We ran DFT-PBEsol on Pb₂TaSnO₆ [No. 123] and found that its density of states N(E) averaged over approximately E_F ± 0.2 eV is 0.362 states/eV per atom.
Measurements on unstrained FeGe (hexagonal, P6/mmm) find an ordered moment of 1.7 μB (for Fe, neutron diffraction). When hexagonal FeGe (+3.6% shear strain between [0001] and [1-100]) is calculated with WC, the density of states N(E) averaged over approximately E_F ± 0.2 eV is 0.752 states/eV per atom, the spin polarization P close to the Fermi level is -55.65 % and the highest spin moment of any atom is 1.349 μ_B.
When hexagonal close-packed Zn (at 5 GPa) is calculated with DFT-PBEsol, the density of states N(E) averaged over approximately E_F ± 0.2 eV is 0.189 states/eV per atom.
We ran DFT-PBEsol on MoCSi [I4mm] and found that its density of states N(E) averaged over approximately E_F ± 0.2 eV is 0.403 states/eV per atom and its avg. Fermi velocity v_F is 4.804 10⁵ m/s.